DFT results

When InGa2As3 (P3m1) is calculated with PET-OMAD-S (machine-learned potential), the volume is 25 Å3/atom.
We ran vdW-DF-cx on Sr2Hg4CdIn (R-3m) (-0.8% uniaxial strain along [1-100]) and found that its calculated energy band gap is 0.0 eV.
When SrCaHfTiO6 (F-43m) is calculated with SevenNet-l3i5 (machine-learned potential), the formation energy from the elements is -3.2 eV/atom.
When PbZnS2 (R-3m) (-4.5% biaxial strain in the (0001) plane, other dimensions held) is calculated with AM05, the hole effective mass mh* harmonically averaged over directions is 0.301 m₀.
We ran LDA on ZrAg5Sn2 (Pmm2) (+2% biaxial strain in the (100) plane) and found that its volume is 19 Å3/atom.
When a sheet of In6TeSSe4 (+0.8% uniaxial strain in its plane, at right angles to a shortest lattice vector) is calculated with r2SCAN, the a is 4.056 Å, the unit-cell edge length b is 21.21 Å, the ⟨dNN⟩ is 2.642 Å, the thickness between the outermost atoms is 5.597 Å, the minimum first-shell coordination distance d_min of S is 2.539 Å and the longest S bond length in the first coordination shell is 2.555 Å.
When Pb2ZrTiO6 (P4mm) (-2% uniaxial strain along [001]) is calculated with CHGNet 0.3.0+D3(BJ) (machine-learned potential), the volume is 14 Å3/atom.
We ran MACE-MPA-0 (machine-learned potential) on PbSiGe2 (P-4m2) and found that its K0 is 45 GPa.